DFT results

K3GdBr6 (#14) / DFT (r2SCAN) / formation energy: -2.07 eV per atom
Ba2Cu4ScO3 (#139) / DFT (r2SCAN) / formation energy: -1.79 eV per atom
Ba3AgWO6F (#4) / DFT (r2SCAN) / formation energy: -2.71 eV per atom
Co3Se4 (#164) / r²SCAN+rVV10 / formation energy: -0.27 eV per atom [experimental value: Co0.75Se (alloy): formation enthalpy -54.5 kJ/mol (298.15 K, recalculated from high-temperature measurements)]
ThMg2Si2 (P-3m1) / DFT (r2SCAN) / formation energy: -0.43 eV per atom
Mg2Co2SnGe (#129) / DFT (r2SCAN) / formation energy: -0.11 eV per atom
HfNiCu2 (#59) / DFT (r2SCAN) / formation energy: -0.26 eV per atom
Pd12Cu3Sn4 (#220) / DFT (r2SCAN) / formation energy: -0.33 eV per atom
SrZnO2 (#62) / r²SCANh / formation energy: -2.33 eV per atom
Ru2HfSi (#225) / r²SCANh / formation energy: -0.97 eV per atom
CsTa3W4SnSb2 (#12) / r²SCAN+rVV10 / formation energy: -0.14 eV per atom
Na2ZnSiO4 (#7) / r²SCAN+rVV10 / formation energy: -2.37 eV per atom
Al2SF4 (#86) / DFT (r2SCAN) / formation energy: -3.15 eV per atom
Ga8C3N4 (#166) / DFT (r2SCAN) / formation energy: -0.06 eV per atom
CaTe2O5 (#133) / DFT (r2SCAN) / formation energy: -1.74 eV per atom
chalcopyrite AgAlS2 / r²SCAN+rVV10 / formation energy: -0.90 eV per atom
Cu4TiS4 (#215) / r²SCAN+rVV10 / formation energy: -0.71 eV per atom
Mg3Se2S (#164) / r²SCAN+rVV10 / formation energy: -1.54 eV per atom
GeSi2O6 (C2) / hybrid DFT (HSE06) / formation energy: -2.50 eV per atom
Ti3Ta2Re4Pd (#123) / DFT (r2SCAN) / formation energy: -0.54 eV per atom
Tc3C2 (#187) / DFT (r2SCAN) / formation energy: -0.04 eV per atom
Sc2Ru4SnTe (P4/mmm) / DFT (r2SCAN) / formation energy: -0.56 eV per atom
SrSn2TeSe2 (P-3m1) / r²SCAN+rVV10 / formation energy: -0.99 eV per atom
Li3Cu(SO4)2·2H2O (#1) / DFT (r2SCAN) / formation energy: -1.54 eV per atom